Calculated properties

r2SCAN run on Al-doped 4H-SiC (10^20.2 cm⁻³) grown at 1425 °C with an anion share of 0.3 finished: log10 of the hole concentration in cm⁻³ = 19.77, acceptor ionization energy EA = 0.160 eV, log₁₀ of the concentration of compensating charges in cm⁻³ = 16.81, μ − μ_sat = 0.386 eV
HSE (33% exact exchange) defect energies in mass action run on SnS grown at 400 °C (anion share 0.9) with Na at a doping level of 10^20.15 cm⁻³ finished: log10 of the hole concentration in cm⁻³ = 20.15, base-10 logarithm of the equilibrium solubility in cm⁻³ = 19.48, μ − μ_sat = 0.219 eV